compound, space group, method, cell volume per atom [Å³/atom]
Mg₅Cd₂S₄Se₃, #160, DFT-r2SCAN, 24.8